Computed values

r2SCAN meta-GGA predicts that the Ca₂Ta₂O₇ (110) surface [C2/m] (16.3 Å slab) has a γ_surf of 0.9 J/m2.
PET-OMAD-S+D3(BJ) (machine-learned potential) gives Rb₃TaSe₃Te [Cmc2₁] a ΔE_f of -1.0 eV atom⁻¹.
SevenNet-l3i5+D3(BJ) (machine-learned potential) predicts that a neutral zinc monovacancy (site 5 of 5) in Cd₂Zn₅Te₇ [R3m] (42-atom cell, μ_i = μ_i(pure element)) has a formation energy of 1.6 eV.
SOGGA gives FeAs₂O [Pmc2₁] a calculated HOMO-LUMO energy gap ΔE_HL of 0.052 eV.
r2SCAN meta-GGA predicts that Al4Ga4SeSTe10 [P1] has a cell volume per atom of 31 Å³/atom.
r2SCAN meta-GGA gives the VNbO₄ (110) surface [C2/m] (3.7 Å slab) a net magnetic moment μ of 0.3 μ_B/atom.
r2SCAN meta-GGA gives InGa₁₄Al₉N₁₅P₉ [P31m] a cell parameter a of 5.909 Å and a unit-cell parameter c of 22.69 Å.
HSE06+BSE gives the Ca₂MgO₃ (001) surface [Immm] (4.9 Å slab) a binding energy E_b of the lowest-energy direct exciton of 1.433 eV and a first bright exciton energy E_X of 1.243 eV.
vdW-DF3-opt2 predicts that ZrTaPtGe₂ [Cm] has an electronic DOS in a window of about ±0.4 eV centered on the Fermi energy of 0.484 states/eV per atom.
HSE06 hybrid DFT gives a neutral phosphorus monovacancy in KBPO₄F [Cc] (48-atom simulation cell) an average outward relaxation of the first-neighbor shell around the defect of -0.272 Å and a largest displacement magnitude among host-lattice atoms of 1.612 Å.
DFT (PBEsol) predicts that the RbWCl₆ (112̄0) surface [R3̄m] (4.7 Å slab) has an electronic DOS in a window of about ±0.2 eV centered on the Fermi energy of 1.638 states/eV per atom.
r2SCAN meta-GGA gives Cr substituting for Ti in corundum-type Ti2O3 [R-3c] (12.5% Cr) a spin polarisation near the Fermi level of -1.30 %, a net μ_spin per cell of 2.085 μ_B and a maximum atom-resolved spin moment of 2.464 μ_B.
DFT (PBEsol) gives the TiNb₂C (101̄0) surface [P6₃/mmc] (8.0 Å slab) an electronic DOS in a window of about ±0.2 eV centered on the Fermi energy of 1.262 states/eV per atom.
DFT (PBEsol) predicts that neutral iridium on the molybdenum site in MoIr₂Co [Cmcm] (32-atom simulation cell) has an electronic DOS in a window of about ±0.4 eV centered on the Fermi energy of 0.942 states/eV per atom, a spin polarisation near the Fermi level of 0.32 %, a net μ_spin per cell of 0.491 μ_B and a maximum atom-resolved spin moment of 0.285 μ_B.
SevenNet-l3i5 (machine-learned potential) predicts that SrCaSb₂O₂Se₃ [Cm] has a ΔE_f of -1.5 eV atom⁻¹.
WC predicts that MgZnSe2 [Cmmm] has a cell volume per atom of 26 Å³/atom.
r2SCAN meta-GGA predicts that a neutral As interstitial in MgAs2O6 [P-31m] (27-atom cell) has a calculated max. energy gap near E_F of 1.226 eV and a calculated HOMO-LUMO energy gap ΔE_HL of 0.000 eV.
HSE06 hybrid DFT gives an oxygen substitutional on nitrogen (site 2 of 6) in ScGaAl₄N₆ [P3m1] (substitution level 1/24) (remark: doubtful: it includes the strain energy of another functional's geometry) a substitution energy E_sub of -0.7 eV.
DFT (PBEsol) gives ordered BaPbHf₀.₅Zr₁.₅O₆ [P4̄m2] an average electron effective mass of 0.36 mₑ.
r2SCAN meta-GGA gives Ag2AlGaS4 [C2/m] (remark: doubtful) a directional harmonic mean hole mass ⟨1/m_h*⟩⁻¹ of 0.606 mₑ.
HSE12s predicts that an oxygen substitutional on nitrogen (next to 3 Nb and 3 V) in Nb₃V₂N₅ [P6̄m2] (substitution level 1/20) has an electronic DOS in a window of about ±0.4 eV centered on the Fermi energy of 0.090 states/eV per atom.
HSE06 hybrid DFT gives an arsenic substitutional on antimony in Hf₃Zr₃AuSb₂ [P31m] (substitution level 1/6) a substitution energy E_sub of -0.5 eV.
HSEsol gives the (100) surface of ZnAlNO [Pca21] (13.7 Å film) an ionization energy of 6.3 eV.
HSE06 hybrid DFT predicts that the MnFe₂F₈ (101) surface [I4̄2m] (4.3 Å slab) (remark: not the ground state) has an ionization energy of 8.9 eV.